Calculated properties

* PdAuZn5 (P4/mmm): r²SCAN electric field gradient Vzz at Au 19.3 ×10²¹ V/m², electric field gradient asymmetry η at the gold nucleus 0.00
* chalcopyrite-ordered GaSb0.5As0.5, As vacancy: DD-RSH-CAM (remark: further charges may be stable) (1+/1-) CTL above the VBM 0.32 eV, (1+/1-) CTL below the CBM 0.89 eV